Simulation summary

We ran HSE06 hybrid DFT on the BeHg₅Te₆ (010) surface in No. 8 (film thickness 20.2 Å) and found that its calculated lowest direct bandgap is 0.988 eV. When the (001) surface of CaCo4In6 in I-42m (9.5 Å film) is calculated with PBEsol+DMFT, the max. long-lived d moment (PM state) is 0.780 μ_B, the max. d-shell μ_inst is 1.548 μ_B and the quasiparticle mass renormalization is 2.051.